First-principles data

SevenNet-0+D3(BJ) (machine-learned potential) gives ZrHfS4 (space group Pmmn, No. 59) a ΔHf of -1.55 eV atom⁻¹. PBEsol+D3(BJ) predicts that α-SnCN2H5I3 (space group Amm2, No. 38) (+1.5% [010] uniaxial strain) has a direction-averaged hole mass mh (harmonic mean) of 0.090 mₑ.